DFT results

- Sn4S3Se, sheet, +1.5% biaxial strain in its plane: MACE-MPA-0 (machine-learned potential) elastic strain energy 2.873 meV atom⁻¹, average in-plane stress σ_2D (+ tensile, − compressive) 1.302 N/m
- Sn3GeSi2N8 (space group Pm), (100) biaxial strain, ε = +1.5%: PET-OMAD-S+D3(BJ) (machine-learned potential) elastic strain energy 5.118 meV atom⁻¹, ⟨σ_∥⟩ (tension positive) 4.132 GPa
- GeSi2 (space group Cm), -2% uniaxial strain along [100]: Tersoff (force field) elastic strain energy 3.662 meV atom⁻¹, uniaxial stress σ (positive in tension) -2.768 GPa
- Zn2HfSnN4 (space group Pc), uniaxial [010] strain of +1.5%, laterally clamped: PET-MAD-S 1.6 (machine-learned potential) elastic strain energy 2.076 meV atom⁻¹, uniaxial stress σ (positive in tension) 3.299 GPa
- Sn3Si5 (space group Cm), uniaxial [100] strain of -3.6%, laterally clamped: PET-OMat-S (machine-learned potential) elastic strain energy 12.76 meV atom⁻¹, uniaxial stress σ (positive in tension) -4.498 GPa
- cubic barium zirconium oxide (space group Pm-3m), (110) biaxial strain, ε = +2.4%: PET-MAD-S 1.6+D3(BJ) (machine-learned potential) elastic strain energy 15.86 meV atom⁻¹, ⟨σ_∥⟩ (tension positive) 6.870 GPa
- WReO6 (space group P4/mmm), +1.2% shear strain between [001] and [100]: SevenNet-l3i5 (machine-learned potential) elastic strain energy 0.359 meV atom⁻¹, σ_shear 0.685 GPa
- Ga2SeS (space group P-6m2), -2.4% uniaxial strain along [1-100]: MACE-MPA-0+D3(BJ) (machine-learned potential) elastic strain energy 4.122 meV atom⁻¹, uniaxial stress σ (positive in tension) -2.351 GPa
- 4H-carborundum, uniaxial [0001] strain of +1%: PET-OMAD-S (machine-learned potential) elastic strain energy 1.675 meV atom⁻¹, uniaxial stress σ (positive in tension) 5.093 GPa
- yttrium monoaluminate (space group R-3c), (0001) biaxial strain, ε = +0.75%: r2SCAN elastic strain energy 1.664 meV atom⁻¹, ⟨σ_∥⟩ (tension positive) 3.832 GPa
- AuCu6 (space group R-3m), uniaxial [0001] strain of -1.5%: EAM (force field) elastic strain energy 1.522 meV atom⁻¹, uniaxial stress σ (positive in tension) -2.526 GPa
- WMoSe4, 2D form, +2.4% uniaxial strain along the shortest lattice vector, other dimensions fixed: PBEsol elastic strain energy 6.228 meV atom⁻¹, uniaxial membrane stress (negative in compression) 2.687 N/m
- low quartz (silicon(IV) oxide), (11-20) biaxial strain, ε = +0.75%: PBE+D3(BJ) elastic strain energy 0.478 meV atom⁻¹, ⟨σ_∥⟩ (tension positive) 0.847 GPa
- ScNbNi2 (space group Pm), uniaxial [001] strain of +1.5%: MACE-MPA-0 (machine-learned potential) elastic strain energy 0.656 meV atom⁻¹, uniaxial stress σ (positive in tension) 0.986 GPa
- YSc4GaN6 (space group P4mm), uniaxial [001] strain of +2%, laterally clamped: SevenNet-l3i5+D3(BJ) (machine-learned potential) elastic strain energy 3.196 meV atom⁻¹, uniaxial stress σ (positive in tension) 4.089 GPa
- Cs4SnGeBr12 (space group R-3m), [1-100]–[0001] shear strain: +3.38%: PBEsol elastic strain energy 0.637 meV atom⁻¹, σ_shear 0.171 GPa
- CoCuSi2 (space group Pmc21), (001) biaxial strain, ε = +1.5%: PBEsol (remark: doubtful) elastic strain energy 4.127 meV atom⁻¹
- ZrTi3NbN5 (space group I4mm), (001) biaxial strain, ε = -1.5%: PET-OMat-S (machine-learned potential) elastic strain energy 8.952 meV atom⁻¹, ⟨σ_∥⟩ (tension positive) -8.688 GPa
- W2Mn3Si (space group P63/mmc), uniaxial [0001] strain of -3.6%, laterally clamped: MACE-MPA-0 (machine-learned potential) elastic strain energy 21.38 meV atom⁻¹, uniaxial stress σ (positive in tension) -16.39 GPa
- Bi2Se (space group P-3m1), (10-10) biaxial strain, ε = -2.4%: PBEsol elastic strain energy 5.062 meV atom⁻¹, ⟨σ_∥⟩ (tension positive) -0.209 GPa
- Cs2PbO3 (space group Cmc21), uniaxial [001] strain of -1%: PET-MAD-S 1.6 (machine-learned potential) elastic strain energy 0.599 meV atom⁻¹, uniaxial stress σ (positive in tension) -0.840 GPa
- B2 ScRu, uniaxial [110] strain of +1.5%: SevenNet-l3i5 (machine-learned potential) elastic strain energy 1.129 meV atom⁻¹, uniaxial stress σ (positive in tension) 1.445 GPa
- hexagonal lanthanum trichloride, ε_biax = -2.4% in the (0001) plane, all other strains zero: LDA elastic strain energy 7.602 meV atom⁻¹, ⟨σ_∥⟩ (tension positive) -2.116 GPa
- Pd2Cu3 (space group P4/mmm), +2.25% shear strain between [110] and [001]: PET-MAD-S 1.6 (machine-learned potential) elastic strain energy 1.921 meV atom⁻¹, σ_shear 2.169 GPa
- V3BiSb (space group R-3m), ε_biax = +1% in the (0001) plane, all other strains zero: PET-OMat-S (machine-learned potential) elastic strain energy 2.444 meV atom⁻¹, ⟨σ_∥⟩ (tension positive) 2.032 GPa
- Sn2S3Se (space group Ima2), -1% biaxial strain in the (001) plane: PET-OMat-S (machine-learned potential) elastic strain energy 1.320 meV atom⁻¹, ⟨σ_∥⟩ (tension positive) -0.842 GPa
- BaIn2 (space group P4/nmm), uniaxial [110] strain of -1.5%: PET-OMAD-S (machine-learned potential) elastic strain energy 1.012 meV atom⁻¹, uniaxial stress σ (positive in tension) -0.651 GPa
- ZnCdSSe (space group Pm), uniaxial [010] strain of +1%: Stillinger-Weber (force field) elastic strain energy 0.708 meV atom⁻¹, uniaxial stress σ (positive in tension) 0.954 GPa
- WMoO6 (space group Amm2), (001) biaxial strain, ε = -1%: r2SCAN elastic strain energy 2.513 meV atom⁻¹, ⟨σ_∥⟩ (tension positive) -2.867 GPa
- CuZr2 (space group C2/m), ε_biax = -3.6% in the (010) plane, all other strains zero: EAM (force field) elastic strain energy 22.53 meV atom⁻¹, ⟨σ_∥⟩ (tension positive) -4.998 GPa
- ZrTiSi2 (space group P21/m), (100) biaxial strain, ε = +0.5%: PET-OMat-S (machine-learned potential) elastic strain energy 0.747 meV atom⁻¹, ⟨σ_∥⟩ (tension positive) 1.439 GPa
- In2Ga2SSe3 (space group P3m1), (0001) biaxial strain, ε = -1.5%: PET-OMat-S+D3(BJ) (machine-learned potential) elastic strain energy 3.690 meV atom⁻¹, ⟨σ_∥⟩ (tension positive) -1.577 GPa